Calculated properties

InGaZnO₄ (amorphous, low density, 5.24 g/cm³), O atom (neighbours Ga at 1.90 Å (which has 4 O), Ga at 1.96 Å (3 O), Ga at 1.99 Å (4 O); 2.03 Å from the defect) at an O vacancy (charge 0; the missing O was bonded to 2 Ga and 1 Zn; nearest metals Ga at 1.7 Å, Ga at 1.8 Å, Zn at 1.9 Å, Zn at 2.9 Å and Zn at 3.6 Å) / r2SCAN with half a core hole (remark: such values missed their lab check; a learned potential made the glass) / ΔE_onset (O K-edge XAS, relative to the same atom without the defect): -0.06 eV / defect-induced shift of the same atom's O K-edge absorption centroid: -0.35 eV